DFT results

According to r²SCAN+rVV10, the reaction Si-O + HCl → Si-Cl + H-O of one molecule with one Si-O bond in La₂Si₂O₇ in the amorphous state (at one 1.63 Å bond picked for a low product, with the attacked Si bonded to 4 O, and the leaving O to 1 Si and 3 La at angles of 86°, 89° and 155° to the bond) (remark: this method missed its lab check on reaction energies; a learned potential made the glass; other bonds change too; the search is unsure in glasses with a metal; the molecule falls apart with no barrier; includes a lasting rearrangement of the glass) has an E(product) − E(empty glass) − E(free molecule) of -0.06 eV.
At the rev-vdW-DF2 level, CH₃OH* → CH₃O* + H* on Ir(111) precovered with 2.9 PF₃/nm² (A = 1.03 nm²) (remark: not checked against measurements) shows a reaction energy with each species adsorbed separately of 0.22 eV.
According to HSE06-D3(BJ)//r²SCAN+rVV10, the etch step *GaF + HF(g) → *GaF-F + H (on 1 O), where F is shared with In (HF splitting its H-F bond; once the site has reacted with 1 HF) on adsorbate-free amorphous InGaZnO₄ (at a site with one Ga that starts bonded to O at 1.87, O at 1.89, O at 1.90, O at 1.94 and F at 2.20 Å, 1.16 nm² cell) (remark: not checked against measurements; one patch of a glass that a learned potential made; the product is barely a minimum; the reference surface relaxed to a lower form) has a reaction energy from separated reactants to product of -0.89 eV.
According to rev-vdW-DF2, the reaction CH₃OH* + Cl* → CH₃O* + HCl* on Mo(110) precovered with 8.9 Cl per nm² (A = 1.12 nm²) (remark: not checked against measurements; the layer rearranges into a higher form than its reference, and a lower one may exist) has a reaction energy with each species adsorbed separately of -0.12 eV.
At the RPBE//rev-vdW-DF2 level, the reaction Zr(N(CH3)2)2* → Zr(N(CH3)2)* + N(CH3)2* on Al-terminated D023-ZrAl3(110) (remark: this method puts whole depositions too far uphill) shows a reaction energy with each species adsorbed separately of -0.36 eV.
According to r²SCAN+rVV10//rev-vdW-DF2, the reaction SiH3CH3* → CH3* + SiH3* on Ru/Si-terminated CsCl-type RuSi(110) precovered with 7.2 Cl per nm² (A = 0.97 nm²) (remark: not checked against measurements; the layer rearranges into a higher form than its reference, and a lower one may exist; the surface itself rearranges) has a reaction energy with each species adsorbed separately of 0.62 eV.
At the optB88-vdW//rev-vdW-DF2 level, the reaction BH₃* + Cl* → BH₂* + HCl* on Rh(211) precovered with 5.6 Cl per nm² (A = 1.07 nm²) (remark: not checked against measurements) shows a reaction energy with each species adsorbed separately of 0.11 eV.
At the RPBE//rev-vdW-DF2 level, the reaction Cu(acac)2* → Cu(acac)* + acac* on Al/Cu-terminated η2-CuAl(001) (axes b < c < a) (acac: acetylacetonate) (remark: this method puts whole depositions too far uphill) shows a reaction energy with each species adsorbed separately of -0.93 eV.
According to r²SCAN+rVV10//rev-vdW-DF2, the reaction SiH2Cl2* → SiH2Cl* + Cl* on Si-terminated PtSi(011) (axes b < a < c) precovered with 6.3 Cl per nm² (A = 1.58 nm²) (remark: not checked against measurements; the surface itself rearranges; the layer rearranges into a higher form than its reference, and a lower one may exist) has a reaction energy with each species adsorbed separately of 0.76 eV.
According to rev-vdW-DF2//r²SCAN+rVV10, the etch step PF3(g) → F (on 1 Ga) + PF2 (on 1 Ga and 1 N), with the surface's Ga-N formed, and Ga-N parted (PF3 breaking its P-F bond) on (10-10) face of GaN with no preadsorbed species (in-plane cell area of 0.99 nm²) (remark: not checked against measurements) has a reaction energy from separated reactants to product of -1.75 eV.
At the RPBE//r²SCAN+rVV10 level, the reaction O-H* + AlEt3 → O-AlEt2* + C2H6 (first ligand exchange) on hydroxylated m-ZrO₂(-111) surface with 4.5 nm⁻² of bridging OH (simulation cell of area 1.33 nm²) (remark: not checked against measurements) shows an overall reaction energy ΔE (isolated reactants → isolated products) of -2.12 eV, an E(adsorbed products before desorption) − E(separated reactants) of -1.97 eV and an energy cost of releasing the product molecule from the surface into the gas phase of -0.14 eV.
At the PBE0-D3(BJ) on r²SCAN+rVV10 geometries level, the reaction S-S + CH3OH → S-OCH3 + H-S of one molecule with one S-S bond in GeS₂ in the amorphous state (one bond chosen as typical (2.05 Å), attacked S coordinated by 1 S and 1 Ge, leaving S by 1 S and 1 Ge, angle to the bond 101°) (remark: the same calculation in r2SCAN+rVV10 missed its lab check on reaction energies; a learned potential made the glass) shows an E(product) − E(empty glass) − E(free molecule) of 0.76 eV.
At the optB88-vdW//rev-vdW-DF2 level, the reaction CH2N* → CH2* + N* on Al/Ru-terminated RuAl(110) (remark: not checked against measurements) shows a reaction energy with each species adsorbed separately of 0.08 eV.
According to RPBE//rev-vdW-DF2, the reaction AlH(CH2CHCH2)* → Al(CH2CHCH2)* + H* on Al-terminated Ni2Al3(10-11) (remark: this method puts whole depositions too far uphill) has a reaction energy with each species adsorbed separately of 0.09 eV.
According to PBE0-D3(BJ) on r²SCAN+rVV10 geometries, the reaction Al-O + CH3OH → Al-OCH3 + H-O of one molecule with one Al-O bond in LaAlO₃ in the amorphous state (at one 1.78 Å bond picked for a low transition state and for a low product, with the attacked Al bonded to 4 O, and the leaving O to 3 Al and 1 La at angles of 91°, 92° and 175° to the bond) (remark: the same calculation in r2SCAN+rVV10 missed its lab check on reaction energies; a learned potential made the glass; other bonds change too; the search is unsure in glasses with a metal; the attacked bond doesn't fully break) has an E(product) − E(empty glass) − E(free molecule) of -0.61 eV.
At the r²SCAN+rVV10//rev-vdW-DF2 level, the reaction Pt(CH3)2(cod)* + O* → Pt(cyclo[CH2CH2CHCHCH2CHCHCH])(CH3)2* + OH* on Pt(111) (cod: 1,5-cyclooctadiene) (remark: this method puts whole depositions too far uphill; an adsorbate's ring lies on the surface, and has nearly left its metal) shows a reaction energy with each species adsorbed separately of -0.50 eV.
At the r²SCAN+rVV10//rev-vdW-DF2 level, the reaction IrF* → Ir* + F* on Si-terminated IrSi(011) (axes b < a < c) precovered with 5.1 F per nm² (A = 1.57 nm²) (remark: this method puts whole depositions too far uphill; the surface itself rearranges; the layer rearranges into a higher form than its reference, and a lower one may exist; an adsorbed state may be short-lived) shows a reaction energy with each species adsorbed separately of 0.28 eV.
According to optB88-vdW//rev-vdW-DF2, the reaction Zr(CH3O)(MeCp)2(CH3)* + H* → Zr(CH3O)(MeCp)2* + CH4* on Si-terminated ZrSi2(021) (axes c < a < b) (remark: this method puts whole depositions too far uphill) has a reaction energy with each species adsorbed separately of -0.38 eV.
At the rev-vdW-DF2 level, CF₂CCHC(CF₂)OH* → CF₂CCHC(CF₂)O* + H* on θ-CuAl₂(101) (Al/Cu-terminated) (remark: not checked against measurements) shows a reaction energy with each species adsorbed separately of -0.89 eV.
According to optB88-vdW//rev-vdW-DF2, the reaction Si(CH3)3(N(C(CH3)(NCH(CH3)2))(CH(CH3)2))* → Si(CH3)2(N(C(CH3)(NCH(CH3)2))(CH(CH3)2))* + CH3* on Co(0001) (remark: not checked against measurements) has a reaction energy with each species adsorbed separately of -0.72 eV.
At the rev-vdW-DF2//r²SCAN+rVV10 level, the reaction O-H* + AlBr3 → O-AlBr2* + HBr (first ligand exchange) on (-111) surface of monoclinic HfO₂, hydroxylated with 2.3 terminal and 2.3 bridging OH per nm² (simulation cell of area 1.31 nm²) (remark: not checked against measurements) shows a net energy change from isolated reactants to isolated products at the most favorable site examined of -1.95 eV.
According to optB88-vdW//rev-vdW-DF2, the reaction Mo(N(CH3)2)4(NH3)* → Mo(N(CH3)2)3(NH3)* + N(CH3)2* on Mo/N-terminated β-Mo2N(001) (remark: this method puts whole depositions too far uphill) has a reaction energy with each species adsorbed separately of -1.34 eV.
According to rev-vdW-DF2, CO₂* dissociation to CO* + O* on the Ti₅Si₃(0001) surface exposing both Si and Ti (remark: not checked against measurements; the program warned about an electronic state; an adsorbed atom has sunk below the surface) has a reaction energy with each species adsorbed separately of -3.10 eV.
At the optB88-vdW//rev-vdW-DF2 level, CH₂CH* dissociating to CH₂* + CH* on Mo/Si-terminated tetragonal MoSi₂ (110) (remark: not checked against measurements) shows a reaction energy with each species adsorbed separately of -0.64 eV.